| compound | system | theory | remark | d_Si-O (new bond, final state) [Å] |
|---|---|---|---|---|
| amorphous SiO2 with 4.1 OH groups per square nanometer | reaction O-H* + SiMe2(NMe2)2 → O-SiMe(NMe2)2* + CH4 (first ligand exchange), slab model with a 1.45 nm² lateral cell | r2SCAN+rVV10 | one patch of a glass that a learned potential made | 1.64 |